DFT results

We ran r²SCAN on a vacant O site with 2 N occupying 2 adjacent O sites, near the amorphous SiO₂/amorphous InGaZnO₄ interface (a-InGaZnO₄ side of interface 2, d = 1.2 Å) (remark: one site in one model; shallow levels aren't counted) and found that its stable charge with the Fermi level at the VBM of amorphous InGaZnO4 is 1 e and its stable charge with the Fermi level at the CBM of amorphous InGaZnO4 is 0.00 e.
We ran TASK on missing O atom with Cl added, near the boundary of amorphous Al₂O₃ on amorphous InGaZnO₄ (a-InGaZnO₄ side of interface 1, d = 6.4 Å) (remark: one site in one model; shallow levels aren't counted; includes a wider rearrangement of the stack) and found that its stable charge with the Fermi level at the VBM of amorphous InGaZnO4 is 2 e and its stable charge with the Fermi level at the CBM of amorphous InGaZnO4 is 1 e.